{"formula": "MgCd3S4", "sg": "P-4m2", "xc": "r²SCAN", "ΔE_f [eV atom⁻¹]": -1.02}
{"formula": "Mn5Ge", "sg": "Cmmm, no. 65", "xc": "r²SCAN", "formation energy of the most stable exchange antisite pair [eV]": 0.80}
{"formula": "Ba2MgAsP", "sg": "Cmc21, no. 36", "xc": "r²SCAN", "volumetric mass density [g/cm3]": 4.24, "energy above the convex hull of competing phases [meV per atom]": 0, "cohesion energy [eV atom⁻¹]": 3.65}
{"formula": "Pd8Ge2As", "sg": "C2/m, no. 12", "xc": "r²SCAN", "total magnetic moment per atom [Bohr magnetons per atom]": 0.00}
{"formula": "Hf4C3N", "sg": "R-3m, no. 166", "xc": "r²SCAN", "volumetric mass density [g/cm3]": 12.91, "energy above the convex hull of competing phases [meV per atom]": 9, "cohesion energy [eV atom⁻¹]": 8.03, "Fermi-level density of states [per eV per atom]": 0.14}
{"formula": "CuPdS2", "sg": "P42/mmc, no. 131", "case": "neutral vacancy on the Cu sublattice", "xc": "r²SCAN", "net magnetic moment of the vacancy supercell relative to the pristine supercell [Bohr magnetons]": 0.00}
{"formula": "BiGaTeO6", "sg": "P-31c", "xc": "r2SCAN+rVV10", "K_0 [GPa]": 155}
{"formula": "Sm3GaO6", "sg": "Cmc21, no. 36", "xc": "r²SCAN", "volumetric mass density [g/cm3]": 7.19, "energy above the convex hull of competing phases [meV per atom]": -17}
{"formula": "SrAc5Te8", "sg": "I-4, no. 82", "xc": "r2SCAN+rVV10", "K_0 [GPa]": 50}
{"formula": "Mg7Sc16CrO32 (210) surface", "sg": "P-43m, no. 215", "xc": "r²SCAN", "γ_surf [J/m²]": 1.71}
{"formula": "La6WO12", "sg": "R-3, no. 148", "xc": "GGA-PBEsol", "total magnetic moment per atom [Bohr magnetons per atom]": 0.00}
{"formula": "Ca2MgZn3", "sg": "R-3m, no. 166", "xc": "r2SCAN+rVV10", "average surface energy of the equilibrium crystal shape [J/m²]": 0.906, "flatness of the equilibrium crystal shape": 1, "elongation of the Wulff shape": 1.12, "sphericity of the Wulff shape": 0.98, "energy of formation for a particle 5 nanometres in size [eV atom⁻¹]": -0.064}
{"formula": "ZnAlAsSe", "sg": "Pmn21", "xc": "HSE", "total magnetic moment per atom [Bohr magnetons per atom]": 0.00}
{"formula": "Fe2Pt3Al", "sg": "P4/mmm, no. 123", "case": "neutral vacancy on the Al sublattice", "xc": "r²SCAN", "net magnetic moment of the vacancy supercell relative to the pristine supercell [Bohr magnetons]": 0.00}
{"formula": "RuSi2", "sg": "Cmce", "case": "temperature: 300", "xc": "Boltzmann equation in r2SCAN", "directionally averaged lattice thermal conductivity κ_L at room temperature from the r2SCAN phonon BTE [W m⁻¹ K⁻¹]": 19.93, "smallest eigenvalue of the κ_L tensor at room temperature (r2SCAN-BTE) [W m⁻¹ K⁻¹]": 18.79, "lattice thermal conductivity anisotropy ratio κ_max/κ_min at room temperature (BTE, r2SCAN)": 1.14, "mean ratio of phonon line width to phonon frequency at room temperature (DFT-BTE, r2SCAN) [%]": 0.40, "wave-like tunneling fraction of the lattice thermal conductivity at room temperature from the Boltzmann transport equation with r2SCAN [%]": 2.00}
{"formula": "MnNi2 (116) surface", "sg": "I41/amd, no. 141", "xc": "RPBE", "E_ads(H) from RPBE [eV]": -0.48, "E_ads(N) from RPBE [eV]": -0.52, "RPBE adsorption energy difference E_ads(H) − E_ads(N) [eV]": 0.04}